Computed values

[RPBE] niobium(III) nitride [Fm3̄m, #225], uniaxial deformation normal to the (110) planes, Poisson effect suppressed (remark: in r2SCAN the structure is unstable, or nearly so, even before it's strained): true tensile stress at 18% strain = 35.6 GPa, true tensile stress at 21% strain = 38.2 GPa, true tensile stress at 24% strain = 40.5 GPa, true tensile stress at 27% strain = 42.3 GPa, true tensile stress at 30% strain = 43.2 GPa, true tensile stress at 33% strain = 43.4 GPa